DFT results

Task: estimate the RPA+ on HSE06's orbitals result for Na diffusing interstitially in Al2 O3 (corundum, q = +1) (remark: this method missed its lab check).
Answer: migration barrier (within the (0 0 1) plane) 2.79 eV

Task: estimate the r²SCAN result for Ga migration by the interstitial mechanism in WS2 [P63/mmc] (bulk 2H, charge +1) (remark: r2SCAN's barrier changed by -0.15 eV from the smaller supercell to the larger, so it may not be converged in the cell's size).
Answer: migration barrier (within the (0 0 1) plane) 1.44 eV

Q: What does r²SCAN give for Ar migration by the interstitial mechanism in CaF2 [Fm-3m] (fluorite-type, charge 0)?
A: The migration barrier (in all three dimensions) is 0.99 eV.

Task: estimate the RPA+ on r2SCAN's orbitals result for Ni migration by the interstitial mechanism in SnO2 (rutile, charge +2, unpaired electrons: 2) (remark: By the program's test, r2SCAN's top is a crossing of two electronic states, and not a smooth saddle; this method missed its lab check).
Answer: migration barrier (along [0 0 1]) 0.78 eV

Task: estimate the RPA+ on r2SCAN's orbitals result for Li diffusing interstitially in Si (diamond-cubic, q = +1).
Answer: migration barrier (in all three dimensions) 0.63 eV

Task: estimate the r²SCAN result for vacancy-mediated Ga diffusion on the In sublattice in In1 P1 [#216] (zinc-blende, q = -3).
Answer: migration barrier (in all three dimensions) 2.27 eV and top of the highest hop in which the guest moves 2.27 eV

Task: estimate the r2SCAN on a learned potential's paths result for Ag diffusing interstitially in Ag1 Cu2 F6 [#12] (path: the easiest).
Answer: migration barrier 0.18 eV

Q: What does CCSD(T) embedded in RPA+ give for Cl diffusing interstitially in O4 Si1 Zr1 (zircon-type, q = -1) (remark: In r2SCAN a form with the displaced host atom further from the guest, or the host further rearranged, lies up to 0.5 eV below the lowest compact form; this method missed its lab check)?
A: The migration barrier (along [0 0 1]) is 0.04 eV.

Task: estimate the r²SCAN result for Ag diffusing interstitially in As1 B1 (zinc-blende, q = +1) (remark: this method missed its lab check).
Answer: migration barrier (in all three dimensions) 1.15 eV

Task: estimate the RPA+ on r2SCAN's orbitals result for Si diffusing interstitially in Ga1 N1 (wurtzite, q = +4) (remark: In r2SCAN another form that isn't compact lies up to 0.1 eV below the one that the barrier counts from; this method missed its lab check).
Answer: migration barrier (within the (0 0 1) plane) 2.02 eV

Q: What does HSE give for Mn migration by the interstitial mechanism in ZrO2 [P21/c] (monoclinic, charge +3, unpaired electrons: 4)?
A: The migration barrier (along [1 0 1]) is 2.58 eV.

Q: What does RPA+ on r2SCAN's orbitals give for Cl migration by the vacancy mechanism in MgO (rock-salt, on O's site, paired with a vacancy of O, charge +3) (remark: this method missed its lab check)?
A: The migration barrier (in all three dimensions) is 2.14 eV.

Q: What does r²SCAN give for vacancy-mediated Re diffusion on the W sublattice in W [#229] (bcc) (remark: The final single points moved r2SCAN's barrier by +0.27 eV, so it depends on the k-points, or on which electronic state a run finds)?
A: The migration barrier (in all three dimensions) is 2.02 eV, the top of the highest hop in which the guest moves is 2.02 eV, the activation energy of diffusion is 5.49 eV, the vacancy formation energy is 3.67 eV and the solute-vacancy binding energy (positive if they attract) is 0.20 eV.
In the lab, W (Im-3m) shows an activation energy of diffusion of 141 kcal/mol (for Re, approximate value).

Task: estimate the RPA+ on HSE06's orbitals result for I migration by the vacancy mechanism in NaI (rock-salt, charge +1).
Answer: migration barrier (one hop, over the shortest distance, 4.57 Å) 0.77 eV

Task: estimate the HSE result for Ge diffusing interstitially in Al1 As1 (zinc-blende, q = 0).
Answer: migration barrier (in all three dimensions) 0.67 eV

Task: estimate the r²SCAN result for Co diffusing interstitially in Hf1 O2 [#29] (polar orthorhombic, q = +3) (remark: At the highest saddle the closed shell isn't the lowest electronic state; If the spin changes on the way, to 4 unpaired electrons, the barrier in r2SCAN could be as low as 2.86 eV; If the spin changes on the way, to 4 unpaired electrons, the barrier in HSE06 could be as low as 2.84 eV; If the spin changes on the way, to 2 unpaired electrons, the barrier in r2SCAN in the smaller cell could be as low as 3.11 eV).
Answer: migration barrier (along [0 0 1]) 3.52 eV, upper bound on the migration barrier (within the (0 1 0) plane) 4.05 eV and upper bound on the migration barrier (in all three dimensions) 4.51 eV